First-principles data

Compound; System; Theory; Kinetic energy of the fragment of 1 Al and 1 Cl along the normal (at 14.59 fs) [eV]; Kinetic energy of the fragment of 1 Al and 1 Cl along the normal (at 26.99 fs) [eV]; Kinetic energy of the fragment of 1 Al and 1 Cl along the normal (at 43.02 fs) [eV]; Kinetic energy of the fragment of 1 Al and 1 Cl along the normal (at 63.32 fs) [eV]; Kinetic energy of the fragment of 1 Al and 1 Cl along the normal (at 86.59 fs) [eV]; Kinetic energy of the fragment of 1 Al and 1 Cl along the normal (at 109.96 fs) [eV]
(100) surface of aluminum, initially bare, with 6.3 chlorine atoms added per square nanometer; recoil ejection of AlCl from the surface, kick along the outward normal to the group fragment of 1 Al and 1 Cl as a whole with ligands that it shared with its neighbours, which has 7 Al-Al and 1 Cl-Al bonds to the surface and whose Al lies 5.03 Å below the highest atom, 1.27 nm² cell at 0 K, one trajectory after a recoil of 4.885 eV; r²SCAN molecular dynamics; 4.48; 3.82; 2.86; 1.88; 1.29; 1.01